Simulation summary

diffusion of Ag in bulk bcc Mo
functional: PBEsol
remark: the same calculation in r2SCAN missed its lab check
migration energy of the Ag–vacancy pair on Mo sites: 1.30 eV